r2SCAN+rVV10 predicts that the ligand transfer F* + SiCl2(CH3)2 → Cl* + SiFCl(CH3)2, which hands Cl to a top Ca atom (originally bonded to 7 F) on CaF2(111) (1.52 nm² supercell) (remark: not checked against measurements) has an adsorption energy before reaction (negative if bound) of -0.48 eV, a reaction energy (from the separated reactants to the separated products) of -0.66 eV, a reaction energy (from the separated reactants to the adsorbed products, before desorption) of -1.22 eV and a desorption energy of the gaseous product of 0.56 eV.
HSE06-D3(BJ)//r2SCAN+rVV10 predicts that the etch step (*O)3SiF + H(g) → (*O)2SiHF + *O• (H• breaking the Si-O back bond, from the Si side) on α-cristobalite SiO2(101) with 4.9 F per nm² (1.63 nm² cell) (remark: not checked against measurements) has an adsorption energy before reaction (negative if bound) of -0.04 eV.
rev-vdW-DF2//r2SCAN+rVV10 gives the ligand transfer F* + Hhfac → hfac* + HF, which hands hfac to a top Li atom (originally bonded to 5 F) on LiF(100) (1.18 nm² cell) (remark: not checked against measurements) an adsorption energy before reaction (negative if bound) of -0.52 eV and a reaction energy (from the separated reactants to the separated products, in the surface's lowest form found) of 0.70 eV.
HSE06-D3(BJ)//r2SCAN+rVV10 with a ωB97M-V cluster correction predicts that the etch step F2(g) → F (on the site's own Si and its neighbour Si) + F (on the site's own Si), with the surface's Si-Si parted (the first reaction of F2 near the Si-Si back bond of (*Si)(*SiF)SiF2; once the site has reacted with 1 F2) on Si(110) with a single fluorine atom chemisorbed on each first-layer silicon atom (cell area 1.25 nm²) (remark: not checked against measurements) has an adsorption energy before reaction (negative if bound) of -0.10 eV and a reaction energy (from the separated reactants to the product) of -7.34 eV.
RPBE//r2SCAN+rVV10 gives the reaction GeH4(g) → GeH3* + H* (dissociative adsorption; GeH3 goes to the N atom and H to the In atom) at two top atoms that face each other across a trough (bare In and bare N) on clean InN (10-10) facet (1.61 nm² supercell) (remark: not checked against measurements) an adsorption energy before reaction (negative if bound) of 0.04 eV and a reaction energy (from the separated reactants to the product) of -0.71 eV.
RPBE//r2SCAN+rVV10 predicts that the reaction GeH3SiH3(g) + H* → GeH3* + SiH4(g) (exchange with a surface group; the molecule's Ge atom gives one of its own H atoms to the leaving group, and takes the surface's) at a surface Ge atom on H-covered Ge(110) (1.36 nm² cell) (remark: not checked against measurements) has an adsorption energy before reaction (negative if bound) of 0.17 eV, a reaction energy (from the separated reactants to the separated products) of -0.07 eV, a reaction energy (from the separated reactants to the adsorbed products, before desorption) of 0.01 eV and a desorption energy of the gaseous product of -0.08 eV.
HSE06-D3(BJ)//r2SCAN+rVV10 predicts that the reaction Si-N-H* + WF6 → Si-N-WF5* + HF (next cycle's ligand exchange; following N-H* + SiCl4 → N-SiCl3* + HCl and then N-SiCl3* + NH3 → N-SiCl2(NH2)* + HCl and then N-SiCl2(NH2)* + NH3 → N-SiCl(NH2)2* + HCl and then N-SiCl(NH2)2* + NH3 → N-Si(NH2)3* + HCl; the grafted Si is bonded to one NH of the surface) on β-Si3N4(0001) terminated with 6.0 NH2 and 6.0 NH groups per nm² (cell area 1.50 nm²) (remark: not checked against measurements) has an adsorption energy before reaction (negative if bound) of -1.04 eV, a reaction energy (from the separated reactants to the separated products) of -0.10 eV, a reaction energy (from the separated reactants to the adsorbed products, before desorption) of -0.53 eV and a desorption energy of the gaseous product of 0.44 eV.
rev-vdW-DF2//r2SCAN+rVV10 gives the ligand transfer F* + HBr → Br* + HF, which hands Br to a top Al atom (originally bonded to 2 O and 2 F) on surface-fluorinated α-Al2O3(0001), 10.2 F nm⁻² (1.37 nm² supercell) (remark: not checked against measurements; the starting site has a lower form) an adsorption energy before reaction (negative if bound) of -0.29 eV and a reaction energy (from the separated reactants to the separated products) of 0.20 eV.
r2SCAN+rVV10 predicts that the ligand transfer F* + SnCl4 → Cl* + SnFCl3, which hands Cl to a top Zn atom (originally bonded to 5 F) on ZnF2(110) (1.65 nm² supercell) (remark: not checked against measurements) has an adsorption energy before reaction (negative if bound) of -1.48 eV, a reaction energy (from the separated reactants to the adsorbed products, before desorption) of -1.90 eV and a reaction energy (from the separated reactants to the separated products, in the surface's lowest form found) of 0.07 eV.
rev-vdW-DF2//r2SCAN+rVV10 predicts that the etch step CF3I(g) → CF3 (on 1 S) + I (on 1 Zn) (CF3I breaking its C-I bond) on clean ZnS(110) in the B3 (zinc-blende) structure (1.22 nm² supercell) (remark: not checked against measurements) has an adsorption energy before reaction (negative if bound) of -0.49 eV and a reaction energy (from the separated reactants to the product) of -0.82 eV.
r2SCAN+rVV10 predicts that the ligand transfer F* + GaCl3 → Cl* + GaFCl2, which hands Cl to a top La atom (originally bonded to 9 F) on LaF3(0001) (1.33 nm² supercell) (remark: not checked against measurements) has an adsorption energy before reaction (negative if bound) of -1.76 eV, a reaction energy (from the separated reactants to the separated products) of 0.20 eV, a reaction energy (from the separated reactants to the adsorbed products, before desorption) of -0.98 eV and a desorption energy of the gaseous product of 1.18 eV.
rev-vdW-DF2//r2SCAN+rVV10 predicts that the reaction H(g) + F* → HF(g) (abstraction by a radical) at a surface C atom on otherwise H-covered diamond(110) (a neighbouring C bears H, 1.07 nm² cell) (remark: not checked against measurements) has an adsorption energy before reaction (negative if bound) of -0.08 eV, a reaction energy (from the separated reactants to the separated products) of -1.24 eV, a reaction energy (from the separated reactants to the adsorbed products, before desorption) of -1.28 eV and a desorption energy of the gaseous product of 0.04 eV.